Computed values

According to r²SCAN+rVV10, the reaction Zn-O + H2 → Zn-H + H-O of one molecule with one Zn-O bond in amorphous-phase ZnSnO3 (at one 1.88 Å bond picked for a low product, with the attacked Zn bonded to 4 O, and the leaving O to 3 Zn at angles of 97° and 101° to the bond) (remark: a learned potential made the glass; reducing the cations instead may be far more favourable; the molecule falls apart with no barrier) has a calculated gap of the cell at Γ (in the product) of 1.50 eV. At the PBEsol on HSE06 geometries level, osmium substituting for titanium (Os_Ti) in rutile TiO2 (charge +3, spin 1/2, about D2h symmetry) shows a net spin on all the O atoms of 0.33 electrons, a net spin on all the Os atoms of 0.58 electrons and a net spin on all the Ti atoms of 0.09 electrons. According to LAK on r²SCAN geometries, an O atom (bonded to 4 Zn; to 1 Ga and 3 Zn without the defect; 2.36 Å from the defect) at an O vacancy with one H 3.9 Å away (charge -1; as H on metal; the missing O was bonded to 1 Ga and 3 Zn; the metals nearest to the vacant site are Zn at 1.5 Å, Zn at 1.6 Å, Zn at 1.8 Å, Zn at 2.0 Å and Zn at 3.3 Å) in a-Ga-Zn-O (cation ratio Ga:Zn = 1:2) (remark: such values missed their lab check; a learned potential made the glass; metals trap two of the electrons, and in HSE06 such forms are almost never as stable as charge +1) has a quadrupole coupling C_Q of ¹⁷O of -1.57 MHz. According to HSE06, interstitial Ir in wurtzite GaN (P63mc) (charge 0, spin 1/2, about Cs symmetry, nucleus: N with 4 Ga at 1.91 to 2.06 Å and 1 Ir at 2.44 Å, 2.44 Å from the atom with the most spin) has a principal ¹⁴N hyperfine value (smallest in size) of -1.21 MHz, a principal ¹⁴N hyperfine value (middle in size) of -1.45 MHz, a principal ¹⁴N hyperfine value (largest in size) of 7.13 MHz and a core-polarization part of the isotropic ¹⁴N hyperfine coupling of -2.49 MHz. At the HSE06-D3(BJ) on r²SCAN+rVV10 geometries level, a bilayer of SnSSe (S-Sn-Se from the bottom) on PtSe2 in AbC BaC stacking (sites lettered from the bottom, anions in capitals, strained to a common lattice) (remark: not checked against measurements; sensitive to the layer spacing, which this method didn't relax) shows an energy relative to AbC AcB stacking of -9.70 meV per unit cell. According to ωB97X-D3(BJ), the post-reaction complex for the gas-phase ligand metathesis BCl2CH2CH3 + Zn(C2H5)2 → BCl(CH2CH3)2 + Zn(C2H5)Cl (singlet) has an entropy at 298 K and 1 bar relative to the separated reactants of -190.3 J/(mol K), a Cl-Zn distance (additional bond between the two reactants) of 2.34 Å, a Cl-Zn Mayer bond order (additional bond between the two reactants) of 0.55 and a total Hirshfeld charge on the first reactant's atoms of -0.19 e. According to ωB97M-V/C-PCM//B3LYP-D4, the aqueous cleavage of the Si-O bond of Si(OH)3-OPO(OH)2 (a cluster model of phosphosilicate glass) by HF with H3PO4 (3 further explicit waters, etchant at 1 mol/L, its parts already together, associative path) (remark: this method missed its lab check) has a Gibbs energy of the reactant complex relative to the separated reactants (25 °C) of 5.9 kJ/mol, a Gibbs energy of the first transition state relative to the separated reactants (Si-F forms and 2 H transfers, 25 °C) of 51.4 kJ/mol, a Gibbs energy of the intermediate relative to the separated reactants (adduct, 25 °C) of -3.0 kJ/mol, a Gibbs energy of the second transition state relative to the separated reactants (Si-O breaks, 25 °C) of 2.7 kJ/mol and a Gibbs energy of the product complex relative to the separated reactants (25 °C) of -23.3 kJ/mol. According to HSE06 on r²SCAN geometries, a Ga atom (bonded to 4 O; to 5 O without the defect; 2.37 Å from the defect) at an O vacancy (charge 0; the missing O was bonded to 3 Ga; nearest metals Ga at 1.5 Å, Ga at 1.8 Å, Ga at 2.4 Å, Ga at 2.9 Å and In at 3.6 Å) in a-In-Ga-O (cation ratio In:Ga = 1:5) (remark: such values missed their lab check; a learned potential made the glass) has a quadrupole coupling C_Q of ⁷¹Ga of 18.8 MHz.